Within transition-state theory on RPBE//r²SCAN+rVV10, the reaction C (adatom) + Si (top layer) → C (top layer) + Si (adatom) (an adatom's exchange into the top layer) on clean Si(001)-2×1, strained by +3.0% in its plane (2.51 nm² cell) (remark: not checked against measurements; a bare dimer is flat rather than buckled in some state; on this stretched face a flat dimer may be lower) is found to have a log₁₀ of the first-order rate constant for barrier crossing at 400 °C, in s⁻¹ of 6.5, a log₁₀ of the first-order rate constant for barrier crossing at 600 °C, in s⁻¹ of 8.0, a log₁₀ of the first-order rate constant for barrier crossing at 800 °C, in s⁻¹ of 9.0 and a log₁₀ of the first-order rate constant for barrier crossing at 1000 °C, in s⁻¹ of 9.6.
Within transition-state theory on HSE06-D3(BJ)//r²SCAN+rVV10 with a ωB97M-V cluster correction, the etch step (*Si)SiH3 + *Si-H → *Si-*Si + SiH4(g), where the two that stay were already bonded before the step (SiH4 leaving, with a neighbour's H; once the site has reacted with 2 H2) on H-terminated Si(100)-(2×1), one H per dimer atom (1.18 nm² cell) (remark: r2SCAN+rVV10 missed its lab check on barriers; a lower path may exist) is found to have a log10 of the barrier-crossing rate constant in s⁻¹ at 25 °C of -21.7, a log10 of the barrier-crossing rate constant in s⁻¹ at 250 °C of -6.6 and a log10 of the barrier-crossing rate constant in s⁻¹ at 600 °C of 1.4.
The reaction SiH2(g) + NH2* → NH(SiH3)* (insertion in a surface bond) at a surface Ga atom on H/GaN(0001), with the reaction site excluded from the H coverage (H on three top atoms in four, a neighbouring Ga bears H, 1.05 nm² cell) was studied in transition-state theory on RPBE//r²SCAN+rVV10 (remark: not checked against measurements; a higher saddle may lie on the way; the surface rearranged as it relaxed), where its log10(k/s⁻¹) from the adsorbed state at 700 °C equals -1.0, its log10(k/s⁻¹) from the adsorbed state at 900 °C equals 1.6 and its log10(k/s⁻¹) from the adsorbed state at 1100 °C equals 3.5.
Within transition-state theory on HSE06-D3(BJ)//r²SCAN+rVV10, the etch step (*N)3Si(NH2) + HF(g) + H2O(g) → (*N)2SiF(NH2) + *NH + H2O(g) (HF breaking the Si-N back bond, with H2O as the proton's relay) on Si3N4 (amorphous, surface NH2: 4.3 nm⁻², surface NH: 4.3 nm⁻²) (at the Si that starts bonded to N at 1.72, N at 1.75, N at 1.77 and N at 1.77 Å, whose 1.77 Å bond breaks, 1.16 nm² cell) (remark: r2SCAN+rVV10 missed its lab check on barriers; a lower path may exist; its edge-sharing tetrahedra may be unusually reactive; one patch of a glass that a learned potential made; one site of one small amorphous model; the surface is metastable, as it has a lower form) is found to have a log10(k/s⁻¹) for barrier crossing from the adsorbed state at 25 °C of -18.0, a log10(k/s⁻¹) for barrier crossing from the adsorbed state at 250 °C of -4.5 and a log10(k/s⁻¹) for barrier crossing from the adsorbed state at 600 °C of 2.7.
Within transition-state theory on ωB97M-V//r²SCAN+rVV10 with a CCSD(T) cluster correction, the reaction O-H* + O-ZnMe* → (O)2Zn* + CH4 (later ligand exchange; following O-H* + ZnMe2 → O-ZnMe* + CH4; the grafted Zn is bonded to one O of the surface) on a-SiO2 with 4.1 OH/nm² (1.45 nm² cell) (remark: r2SCAN+rVV10 missed its lab check on barriers; may be largely strain; one patch of a glass that a learned potential made) is found to have a log₁₀ of the first-order rate constant for barrier crossing at 100 °C, in s⁻¹ of -3.9, a log₁₀ of the first-order rate constant for barrier crossing at 200 °C, in s⁻¹ of -0.5, a log₁₀ of the first-order rate constant for barrier crossing at 300 °C, in s⁻¹ of 1.6 and a log₁₀ of the first-order rate constant for barrier crossing at 400 °C, in s⁻¹ of 3.2.
Within transition-state theory on ωB97M-V//r²SCAN+rVV10, the etch step (*Ge)2(*GeH)Ge(SH) + HF(g) + HF(g) → (*Ge)2(*GeH)GeF + HF(g) + H2S(g) (HF replacing SH, with a second HF as the proton's relay) on Ge(100)-(2×1) with one SH and one H on each dimer, all SH on the same side of the dimer row (at a site where one Ge atom starts bonded to S at 2.26, Ge at 2.45, Ge at 2.46, Ge at 2.50 Å, 1.28 nm² cell) (remark: r2SCAN+rVV10 missed its lab check on barriers; the products lie above the transition state) is found to have a log10(k/s⁻¹) from the adsorbed state at 25 °C of -3.1, a log10(k/s⁻¹) from the adsorbed state at 250 °C of 3.3 and a log10(k/s⁻¹) from the adsorbed state at 600 °C of 6.7.
The reaction SiH2Cl2(g) → SiH2Cl* + Cl* (dissociative adsorption) at the two atoms of one dimer (bare Si and bare Si) on H-terminated Si(001)-(2×1) apart from the reaction site, with one Ga atom in the nearest equivalent top-layer site not bonded to the reaction site (no H on Ga, 2.36 nm² cell) was studied in transition-state theory on HSE06-D3(BJ)//r²SCAN+rVV10 with a ωB97M-V cluster correction (remark: r2SCAN+rVV10 missed its lab check on barriers), where its log10(k/s⁻¹) from the adsorbed state at 800 °C equals 11.2 and its log10(k/s⁻¹) from the adsorbed state at 1000 °C equals 11.3.
The reaction SiH2* → SiH* + H* (decomposition of an adsorbed fragment; the group's H moves to a surface Si atom that is bonded to its site) bridging neighbouring atoms of two dimers in one row (Si and Si) on otherwise clean Si(001)-2×1, with one Ge atom in the nearest like top site that isn't bonded to the site (2.36 nm² cell) was studied in transition-state theory on HSE06-D3(BJ)//r²SCAN+rVV10 (remark: r2SCAN+rVV10 missed its lab check on barriers; the reference surface relaxed to a lower form), where its log₁₀ of the first-order rate constant for barrier crossing at 400 °C, in s⁻¹ equals 5.1, its log₁₀ of the first-order rate constant for barrier crossing at 600 °C, in s⁻¹ equals 6.9, its log₁₀ of the first-order rate constant for barrier crossing at 800 °C, in s⁻¹ equals 8.1 and its log₁₀ of the first-order rate constant for barrier crossing at 1000 °C, in s⁻¹ equals 8.9.
The reaction O-H* + (O)2Hf(NMe2)2* → (O)3Hf(NMe2)* + HNMe2 (later ligand exchange; following O-H* + Hf(NMe2)4 → O-Hf(NMe2)3* + HNMe2 and then O-H* + O-Hf(NMe2)3* → (O)2Hf(NMe2)2* + HNMe2; the grafted Hf is bonded to four O of the surface) on monoclinic HfO2(-111) with hydroxyl coverages of 2.3 OH/nm² (terminal) and 2.3 OH/nm² (bridging) (1.31 nm² cell) was studied in transition-state theory on r²SCAN+rVV10 (remark: this method missed its lab check on barriers; may be largely strain; the products lie above the transition state), where its log10 of the rate constant in s⁻¹ from the start of the path at 100 °C equals 3.6, its log10 of the rate constant in s⁻¹ from the start of the path at 200 °C equals 5.4, its log10 of the rate constant in s⁻¹ from the start of the path at 300 °C equals 6.6 and its log10 of the rate constant in s⁻¹ from the start of the path at 400 °C equals 7.5.
Within transition-state theory on r²SCAN+rVV10, the reaction SiH2* → SiH* + H* (decomposition of an adsorbed fragment; the group's H moves to a surface Si atom that is two bonds from its site) bridging the two atoms of one dimer (Si and Si) on otherwise clean Si(001)-(2×1) with one subsurface P atom directly below the reaction site (2.36 nm² cell) (remark: this method missed its lab check on barriers) is found to have a log₁₀ of the first-order rate constant for barrier crossing at 400 °C, in s⁻¹ of 8.1, a log₁₀ of the first-order rate constant for barrier crossing at 600 °C, in s⁻¹ of 9.2, a log₁₀ of the first-order rate constant for barrier crossing at 800 °C, in s⁻¹ of 9.9 and a log₁₀ of the first-order rate constant for barrier crossing at 1000 °C, in s⁻¹ of 10.4.
Within transition-state theory on r²SCAN+rVV10, the reaction Te (adatom) + P (top layer) → Te (top layer) + P (adatom) (an adatom's exchange into the top layer) on clean InP(110) surface (1.47 nm² cell) (remark: not checked against measurements; a lower path may exist) is found to have a log₁₀ of the first-order rate constant for barrier crossing at 400 °C, in s⁻¹ of 0.7, a log₁₀ of the first-order rate constant for barrier crossing at 550 °C, in s⁻¹ of 2.9 and a log₁₀ of the first-order rate constant for barrier crossing at 700 °C, in s⁻¹ of 4.5.